First-principles data

Hf5Al3 [I4/mcm] by r²SCAN (remark: doubtful) -> volume per atom 20 Å³ per atom
PbNb6S16 [Amm2], 4 GPa by GFN1-xTB (tight binding) (remark: doubtful: it relaxed to a cell whose proportions differ from the given one's by over 8%) -> volume per atom 19 Å³ per atom